Calculated properties

According to PET-OMat-S (machine-learned potential), BaMnRhAs2 (I-4m2) has a volume of 22 Å³ per atom.
According to MACE-MPA-0 (machine-learned potential), a neutral V_Ga center in Ti6Ga2O (Fm-3m) (36-atom cell, from the pure elements) has a formation energy of 3.5 eV.
At the MS0 level, Na2CdMnCl6 (R3) shows a largest spin moment on one atom of 4.559 μB.
At the LDA level, a neutral V_Sb center (site 1 of 5) in In6AsSb5 (P4mm) (24-atom cell, from the pure elements) (remark: doubtful: it includes the strain energy of another functional's geometry) shows a formation energy of 0.7 eV.
According to HSE03, InGa2AlO6 (R-3) has an electron effective mass of 0.29 electron masses.
According to HISS, a neutral V_Al center (5-fold site) in La3Au8Al3 (P-1) (28-atom cell) has a density of states within about 0.4 eV of the Fermi level of 0.418 states/eV per atom.
At the PBEsol level, a neutral Bi vacancy in LaBiO3 (P21/c) (40-atom cell, from the pure elements) shows a formation energy of 3.0 eV.
According to HSE12, EuZnSbF (P4/nmm) has a magnetic moment of 1.8 μB per atom.
According to BEEF-vdW, Pd8As2P (P-1) has a density of states within about 0.4 eV of the Fermi level of 0.359 states/eV per atom.
At the HSE06 level, the (110) surface of Fe2CoPtB2 (Fmm2) (7.4 Å film) shows a density of states within about 0.2 eV of the Fermi level of 0.222 states/eV per atom, a spin polarisation near the Fermi level of 3.59 % and a largest spin moment on one atom of 3.217 μB.
According to HSE06, Nb4SnSe8(001) (F-43m) (5.3 Å film) has a theoretical band gap of 0.0 eV.
At the PET-OMat-S (machine-learned potential) level, Sc3CAs (Cmcm) shows a volume of 17 Å³ per atom.
According to PET-OMat-S (machine-learned potential), Co3Ni2Ag3 (Cmmm) (remark: doubtful: the cell and its end members may not have kept one structure) has an energy of mixing from Ni5Ag3 and Co5Ag3 in the Cmmm structure of 17.09 meV/atom.
According to HSE06+D3, BiTe2Br4 (P-1) has a volume of 37 Å³ per atom.
According to LDA, Mn2FeGa(110) (Fm-3m) (4.1 Å film) has a work function of 4.5 eV.
At the SevenNet-l3i5+D3(BJ) (machine-learned potential) level, Sn3Ge3N8 (Imm2) shows a bulk modulus of 190 GPa.
At the Hartree-Fock level, Fr2PtCl6 (Fm-3m) shows a theoretical widest gap near the Fermi level of 10.93 eV and a theoretical gap between filled and empty levels of 10.93 eV.
According to N12, CsPdBr3 (C2/c) has an electron effective mass of 0.90 electron masses.
According to HISS, a Mg_Ag center in Pt3Ag (P-6m2) (1 in 9) has a density of states within about 0.4 eV of the Fermi level of 0.598 states/eV per atom.
At the rSCAN level, Cs3PSe3 (R3m) shows a theoretical band gap of 2.3 eV.
According to PBEsol, an In_Nb center in niobium monosulfide (P3m1) (1 in 18) has a density of states within about 0.4 eV of the Fermi level of 0.616 states/eV per atom.
According to PBEsol, a neutral V_Pd center (site 2 of 3) in Ba2ScPd4Sb3 (P-4m2) (30-atom cell, from the pure elements) has a formation energy of 1.1 eV.
According to TM, corundum-type vanadium sesquioxide (R-3c) has a reflectance at 589 nm of 14.89 %, a refractive index at 589 nm of 1.992, an extinction coefficient at 589 nm of 0.640, a refractive index at 193 nm of 2.524 and an extinction coefficient at 193 nm of 1.178.
According to HSE06+D3(BJ), ZrNiBi (Cmcm) has a density of states within about 0.2 eV of the Fermi level of 0.442 states/eV per atom.
At the MEAM (force field) level, Mn5Fe2(001) (C2/c) (15.6 Å film) shows a surface energy of 1.8 J/m².
According to HSE06, V2Ru2Ga (Cmcm) (remark: doubtful: it includes the strain energy of another functional's geometry) has a formation energy of -0.5 eV per atom.
According to PBEsol, a F_N center in HfZrN (P3m1) (1 in 9) has a density of states within about 0.4 eV of the Fermi level of 0.700 states/eV per atom.
At the r2SCAN level, Na6OTe2(10-10) (P-3m1) (17.6 Å film) shows an electron affinity of 2.9 eV.
According to PBEsol, BeZnTe2 (Pmn21) has an elastic Debye temperature of 268.8 K.
According to r2SCAN, MgRuGa(110) (I4mm) (13.5 Å film) has a work function of 4.2 eV.
At the r2SCAN level, Pt4Pd3Sb(100) (I4/mmm) (7.9 Å film) shows a mean distance to the nearest neighbour of 2.709 Å, a distance between the film's outermost nuclei of 6.177 Å and a shortest distance between two atoms of 2.663 Å.
According to HSE06, Zr5C4N (Immm) has a density of states within about 0.4 eV of the Fermi level of 0.128 states/eV per atom.